Calculated properties

[RPBE on rescaled rev-vdW-DF2 geometries] hydrogen in-diffusion at the stepped Mo(321) surface, the most weakly bound atom of an adsorbed layer of 10.8 H atoms/nm² (6 per cell), with the others left on the surface, from its most stable site on the surface to that up to 2.15 Å deep (remark: not checked against measurements; a lower route may have been missed): overall barrier (without zero-point energy) = 1.29 eV
[r2SCAN+rVV10] Si(111), with one F on each top Si atom, etch step (*Si)SiF3 + F(g) → *Si• + SiF4(g) (F• breaking the last Si-Si back bond; once the site has reacted with 2 F2), 1.15 nm² cell (remark: this method missed its lab check on barriers; an adsorbed atom starts beneath the surface; its electronic state is in doubt; no saddle was found; semilocal DFT tends to lower or remove radicals' barriers): overall barrier (largest rise from any state to a later one, desorption included) = 0.42 eV
[r2SCAN+rVV10 on rescaled rev-vdW-DF2 geometries] N penetration into Ir(111), the most weakly bound atom of an adsorbed layer of 10.3 N atoms/nm² (6 per cell), with the others left on the surface, from its most stable site up to 2.15 Å deep to that 2.15 to 4.3 Å deep (remark: not checked against measurements): overall barrier (without zero-point energy) = 2.25 eV
[r2SCAN+rVV10 on rescaled rev-vdW-DF2 geometries] H penetration into Rh(100), 1.7 H atoms/nm², from its most stable site on the surface to that up to 2.15 Å deep: overall barrier (without zero-point energy) = 1.24 eV
[RPBE//r2SCAN+rVV10] α-cristobalite SiO2(101) surface with a single-silanol density of 4.9 nm⁻², reaction O-Hf(NEtMe)3* + NH2 → O-Hf(NEtMe)2(NMeCHMe)* + NH3 (hydrogen abstraction by a radical; following O-H* + Hf(NEtMe)4 → O-Hf(NEtMe)3* + HNEtMe; the grafted Hf is bonded to one O and one OH of the surface), 1.63 nm² cell (remark: not checked against measurements; no saddle was found): overall barrier (largest rise from any state to a later one, desorption included) = 0.00 eV